Sm2Pt3Ge5 [Ibam], (121) face / r2SCAN / surface energy 1.01 J m-2
NiGaSb [F-43m], (331) face, spin polarisation off / r2SCAN / surface energy 0.78 J m-2